DFT results

| formula | system | theory | remark | result |
|---|---|---|---|---|
| interstitial O in a stack of monoclinic HfO2(010) between W(110) electrodes with 5.6 more O per nm² | 3.5 Å inside the electrode from interface 1, 9.4×10¹³ per cm² | LAK | one site in one model; includes a wider rearrangement of the stack; not checked against measurements | formation energy at the Fermi energy of the electrode, using the O2 molecule as the chemical potential reference 0.65 eV |
| H interstitial in a stack of monoclinic HfO2(010) between two TiN(001) electrodes | 4.2 Å from the electrode's outer plane at interface 1, in the monoclinic HfO2, 9.4×10¹³ per cm² | LAK | one site in one model; includes another atom's leaving its site; includes a wider rearrangement of the stack; only one void was searched; not checked against measurements | formation energy at the Fermi energy of the electrode, using the H2 molecule as the chemical potential reference -2.54 eV |
| an O vacancy in a stack of amorphous Al2O3 between Mo(110) electrodes with 6.2 more O per nm² | 6.0 Å from the electrode's outer plane at interface 1, in the amorphous Al2O3, at a site bonded to 3 Al, 8.9×10¹³ per cm² | HSE06 | one site in one model; includes a wider rearrangement of the stack; a lone defect's would differ; not checked against measurements | formation energy at the Fermi energy of the electrode, using the O2 molecule as the chemical potential reference 5.02 eV; ΔE(O at this site → O interstitial inside the metal electrode), negative if downhill 4.32 eV; E(O moved to nearer interface) − E(O at this site) 0.54 eV |
| interstitial fluorine in an orthorhombic-phase Hf0.5Zr0.5O2 stack with (001)-oriented tungsten top and bottom electrodes | 1.9 Å from the electrode's outer plane at interface 1, 7.5×10¹³ per cm² | PBEsol | one site in one model; not checked against measurements | formation energy at the Fermi energy of the electrode, using the F2 molecule as the chemical potential reference -4.36 eV |
| single missing O atom in a stack of monoclinic ZrO2(010) between two TiN(001) electrodes with 5.5 further O atoms per nm² | 6.7 Å from the electrode's outer plane at interface 2, in the monoclinic ZrO2, at a site bonded to 3 Zr, 9.2×10¹³ per cm² | HSE06 | one site in one model; a lone defect's would differ; not checked against measurements | formation energy at the Fermi energy of the electrode, using the O2 molecule as the chemical potential reference 5.62 eV; ΔE for O scavenging from this site into an inner N site of the electrode, displaced N towards or into the interface (negative if favourable) 4.70 eV; oxygen scavenging energy of this site, with the O filling an existing N vacancy of the electrode (negative = favorable) 1.17 eV; E(O moved to nearer interface) − E(O at this site) 4.02 eV |
| H_i in a supercell of m-HfO2(001) between TaN(001) electrode slabs | 1.8 Å from the electrode's outer plane at interface 1, 7.5×10¹³ per cm² | LAK | one site in one model; includes a wider rearrangement of the stack; not checked against measurements | formation energy at the Fermi energy of the electrode, using the H2 molecule as the chemical potential reference -1.00 eV |